Calculated properties

amorphous ternary oxide containing indium and gallium in a mole ratio of 1 to 2, In atom (bonded to 6 O; 3.77 Å from the defect) at an O vacancy holding one H (charge +1; as H on metal; the missing O was bonded to 1 In and 3 Ga; nearest metals Ga at 1.9 Å, Ga at 1.9 Å, Ga at 2.4 Å, In at 2.7 Å and Ga at 3.2 Å)
functional: r2SCAN
remark: not checked against measurements; a learned potential made the glass; without the cell's charged background, about 0.2 eV higher per unit of positive charge; with the core hole its sign may differ
initial-state In 1s binding-energy shift (relative to its element's mean in the defect-free film): -0.26 eV
initial-state In 1s binding-energy shift (relative to the same atom without the defect): 0.13 eV

amorphous ternary oxide containing indium and gallium in a mole ratio of 3 to 1, In atom (bonded to 6 O; 3.19 Å from the defect) at an O vacancy holding one H (charge -1; as H on metal; the missing O was bonded to 4 In; nearest metals In at 1.7 Å, In at 2.3 Å, In at 2.4 Å, In at 2.7 Å and In at 3.2 Å)
functional: r2SCAN
remark: not checked against measurements; a learned potential made the glass; it may ionize in a larger cell; metals trap two of the electrons, and in HSE06 such forms are almost never as stable as charge +1; without the cell's charged background, about 0.2 eV higher per unit of positive charge; with the core hole its sign may differ
initial-state In 1s binding-energy shift (relative to its element's mean in the defect-free film): -0.06 eV
initial-state In 1s binding-energy shift (relative to the same atom without the defect): 0.02 eV